First-principles data

bare monoclinic HfO2(-111), one impact of a neutral 25 eV C atom, incident along the normal, aimed at a point 0.1 Å from the highest Hf atom, on a line that passes 1.69 Å from O at the top and 0.10 Å from Hf 0.9 Å below the top, slab at 0 K / RPBE molecular dynamics (remark: not checked against measurements; one trajectory, not a mean) / exit energy of the reflected C 16.38 eV / fraction of incident energy retained by the reflected C 65.5 %